First-principles data

| compound | space group | case | method | result | experimental value |
|---|---|---|---|---|---|
| monoclinic PdPtCo2O4 | #10 | +0.75% biaxial strain in the (010) plane | DFT-PBE | longest Pd–neighbour distance in the first coordination sphere 2.034 Å; (010) out-of-plane strain -0.597 % | - |
| Ta2O5 | Pmmn | - | DFT-PBE | crystal density 7.412 g/cm³; mean NN distance 1.930 Å; lattice constant a 3.870 Å; lattice constant b 13.13 Å; unit-cell edge length c 3.898 Å; minimum distance from Ta to any other atom 1.897 Å | Ta2O5 (phase not stated): density = 8.2 g/cm³ (given as specific gravity) |